DFT results

crystal; case; theory; remark; result
a-In–Ga–Zn–O with cation ratio In:Ga:Zn = 5:1:6; "In atom (neighbours O at 2.05, 2.06, 2.08 and 2.11 Å; nearest metal Zn at 3.23 Å; 2.56 Å from the defect) at an O vacancy holding two H (charge +1; as two H on metals; the missing O was bonded to 2 In and 1 Ga; nearest metals Ga at 1.7 Å, In at 2.1 Å, Zn at 3.1 Å, In at 3.3 Å and Zn at 3.3 Å)"; LAK on r2SCAN geometries; "a learned potential made the glass; the structure isn't a minimum in HSE06; the isotropic part lacks core polarization; this form is never the stable one in HSE06"; "isotropic ¹¹⁵In hyperfine coupling -65.5 MHz; principal ¹¹⁵In hyperfine value (smallest in size) -63.5 MHz; principal ¹¹⁵In hyperfine value (middle in size) -65.2 MHz; principal ¹¹⁵In hyperfine value (largest in size) -67.8 MHz"
the aqueous cleavage of the Ga-Sb bond of GaCl2(H2O)-SbH2 (a cluster model of GaSb) by OH⁻; 3 further explicit waters, etchant at 1 mol/L, hydrolysis; ωB97M-V/SMD//B3LYP-D4; "this method missed its lab check; includes the metal's uptake of water; the metal may hold too few waters"; "electronic energy of the reactant complex relative to the separated reactants -134.3 kJ/mol; electronic energy of the transition state relative to the separated reactants (Ga-O forms, Ga-Sb breaks and 2 H transfers) 46.8 kJ/mol; electronic energy of the product complex relative to the separated reactants -108.5 kJ/mol"
the reaction CHC* → CH* + C* on Ru(0001) precovered with 3.9 O per nm²; 1.02 nm² cell; harmonic transition-state theory on rev-vdW-DF2; this method missed its lab check on clean surfaces' barriers; "log10 of the forward rate constant in s⁻¹ (200 °C) 0.1; log10 of the forward rate constant in s⁻¹ (300 °C) 2.3; log10 of the forward rate constant in s⁻¹ (400 °C) 3.9; log10 of the backward rate constant in s⁻¹ (300 °C, per site at unit coverages) 4.7"
second transition state in the aqueous cleavage of the Si-Si bond of SiH2(OH)-SiH3 (a cluster model of silicon) by HF; "3 further explicit waters, etchant at 1 mol/L, associative path; at this point: Si-Si breaks"; B3LYP-D4/C-PCM; -; "Si-Si distance (bond to the leaving group) 3.503 Å; magnitude of the imaginary frequency 48 cm-1"
w-AlN; (0001)-oriented film at -1% epitaxial strain, biaxial, uniform switching through the hexagonal layered (h-BN-type) phase; HSE06 on r2SCAN+rVV10 geometries; -; calculated band gap (at the transition state) 5.08 eV
bare β-Si3N4(0001); "C atom (bonded to 3 H and N; one of 8 alike) of intact adsorbed Hf(NMe2)4, coverage 0.67 per nm²"; HSE06 ΔSCF on r2SCAN+rVV10 geometries; "not checked against measurements; the surface is metastable, as it has a lower form; partly dissociated, with a bond stretched by over 18%"; core-level C 1s binding-energy shift (relative to C bonded to 3 H and N in gaseous Hf(NMe2)4) 0.35 eV
hydroxylated m-ZrO₂(-111) with 4.5 × 10¹⁴ bridging OH/cm²; reaction Mo(PhEt)2 → Mo(PhEt)* + PhEt (Mo(PhEt)2 = bis(ethylbenzene)molybdenum), lateral cell area: 1.33 nm²; ωB97M-V//r2SCAN+rVV10; not checked against measurements; reaction energy (from the separated reactants to the separated products) -0.03 eV
Si (Fd-3m) doped with 1.56 at.% substitutional Al (7.7×10²⁰ cm⁻³); periodic neutral impurities, r2SCAN lattice of the undoped host, spin-orbit coupling neglected; r2SCAN meta-GGA; the same calculation in HSE06 missed its lab check; "optical effective mass of the holes 0.374 m_e; unscreened plasma energy 1.69 eV"
bond scission of adsorbed CH₃C(C)CH that gives CH₃CC* and CH* on the Si-terminated (110) surface of Mo₃Si; -; RPBE//rev-vdW-DF2; -; activation barrier from the adsorbed reactant 1.60 eV
tungsten disilicide (WSi₂); surface step with line direction [3-31] on the (110) plane, C11b structure, unreconstructed, one layer high, from the vicinal (4 3 -3) surface with terraces 7.9 Å wide; LDA on rescaled PBEsol geometries; such dipoles came out smaller than the few measured ones; step dipole moment per period (positive if it lowers the work function) 0.058 D
iPrOH adsorbed on hydroxylated monoclinic HfO2(-111), with 2.3 terminal OH and 2.3 bridging OH per nm²; molecularly adsorbed at 0.76 per nm²; r2SCAN+rVV10; not checked against measurements; adsorption energy (negative if bound) -1.53 eV
wurtzite AlN alloyed with La at 8.33% of the cation sites; (0001) film, 0% biaxial strain, one Al₄₄La₄N₄₈ SQS; DFT (PBEsol); the same calculation in r2SCAN+rVV10 missed its lab check; "optical permittivity perpendicular to c 5.10; optical permittivity along c 5.28"
cerium-alloyed rutile TiO₂ containing 3 Ce in place of Ti per 8 formula units; single SQS, zero stress, space group C2, ideal rutile axes with a ≤ b; r2SCAN+rVV10; "not checked against measurements; the cell is polar, so this may be a frozen ferroelectric's response; undoped rutile TiO2 comes out much too soft; includes local shifts around the defects"; ionic polarization from formal charges 16.3 μC/cm²
gas-phase reaction TaCl4(NEtMe) → TaCl3(NEtMe) + Cl; -; a collision-limit estimate on CCSD(T)//PBE0-D3(BJ); not checked against measurements; "log10 of an upper bound on the high-pressure rate constant in s⁻¹ (200 °C) -23.2; log10 of an upper bound on the high-pressure rate constant in s⁻¹ (300 °C) -16.3; log10 of an upper bound on the high-pressure rate constant in s⁻¹ (400 °C) -11.4"
CH₆N(1+) (solvent: water); "singlet; ligand, in any protonation state: methylamine"; B3LYP-D4/C-PCM with 12 explicit outer waters; -; "mean number of hydrogen bonds donated to the outer waters 3; mean number of hydrogen bonds accepted from the outer waters 0.0"
layered hexagonal (held flat) AlN with Zn on 12.5% of the cation sites and Mo on 4.17% of the cation sites; stress-free, one quasi-random Al40Zn6Mo2N48 cell; r2SCAN+rVV10; not checked against measurements; "lattice constant a 3.308 Å; lattice constant c 4.251 Å"
A15 Mo₃Ge; -; RPBE; not checked against measurements; "ballistic conductance per area (across the (001) plane) 0.798 ×10¹⁵ S/m²; ballistic conductance per area (across the (110) plane) 0.764 ×10¹⁵ S/m²; ballistic conductance per area (across the (111) plane) 0.765 ×10¹⁵ S/m²; ballistic conductance per area (mean over all planes) 0.777 ×10¹⁵ S/m²"
an O vacancy near the interface of amorphous HfO2 on amorphous InGaZnO4; 1.5 Å into the amorphous HfO2 from interface 2, total charge +2, reaction: among the atoms of H in the O vacancy + H on a nearby anion, a step that breaks Hf-O, Hf-O, Hf-O and O-H and forms Hf-O, Hf-O and O-H; r2SCAN + harmonic transition-state theory; "one path at one site in one model; a more direct path may be much lower; only H's modes are counted, with one too many at the saddle; no tunnelling; not checked against measurements"; "kinetic isotope effect on the forward rate, hydrogen over deuterium (at 125 °C) 2.0; kinetic isotope effect on the forward rate, hydrogen over deuterium (at 400 °C) 1.5; kinetic isotope effect on the reverse rate, hydrogen over deuterium (at 125 °C) 1.9; kinetic isotope effect on the reverse rate, hydrogen over deuterium (at 400 °C) 1.5"
the gas-phase dissociative electron attachment e⁻ + SiEt4 → SiEt3 + C2H5⁻; -; r2SCAN-D4//ωB97X-D3(BJ); not checked against measurements; thermochemical threshold energy at 0 K 3.84 eV
distorted cubic TaN(100) without adsorbates; "F atom (bonded to Ta of the surface; one of 2 alike) of reacted F2 (split into 2 × F (on Ta)), θ = 0.65 nm⁻²"; RPBE ΔSCF on r2SCAN+rVV10 geometries; "not checked against measurements; the thin slab distorts; the surface is metastable, as it has a lower form; the slab is probably too thin, so it may be 0.4 eV off; other products may be lower"; core-level F 1s binding-energy shift (relative to F bonded to F in gaseous F2, after adding the adsorbate-free surface's work function) -9.31 eV
reaction Al(C2H5)2(EtCp)* → Al(C2H5)(EtCp)* + C2H5* on Al/Co-terminated CoAl(110); -; harmonic transition-state theory on r2SCAN+rVV10//rev-vdW-DF2; "the same calculation in rev-vdW-DF2 missed its lab check on barriers; the program warned about an electronic state; the slab's lower magnetic state isn't used"; log10 of the backward rate constant in s⁻¹ (300 °C, per site at unit coverages) 6.9
m-ZrO₂ (space group P21/c) with substitutional Y at 3.12% and Ga at 3.12% of cation sites plus charge-compensating vacancies at 1.56% of O sites; zero pressure, one Zr₃₀YGaO₆₃ SQS; DFT-LDA; -; "mean static permittivity (at fixed strain) 19.4; lowest principal static permittivity (at fixed strain) 16.6; middle principal static permittivity (at fixed strain) 20.2; highest principal static permittivity (at fixed strain) 21.5"
reaction IrCp(CO)2(g) + 29/2 H2O2(g) → Ir(s) + 7 CO2(g) + 17 H2O(g); -; ωB97M(2) with measured sublimation enthalpies; the same calculation in ωB97M-V missed its lab check; reaction enthalpy at 298 K -48.45 eV
polar orthorhombic (Pca21) Hf0.5Zr0.5O2 with Ga on 6.25% of the cation sites, Sc on 6.25% of the cation sites and compensating vacancies on 3.12% of the O sites; stress-free, one quasi-random Hf14Zr14Ga2Sc2O62 cell, uniform polarization reversal with the polar and spacer layers swapping roles; HSE06 on r2SCAN+rVV10 geometries; a more distorted form of the stress-free polar phase is lower; calculated band gap (at the transition state) 4.57 eV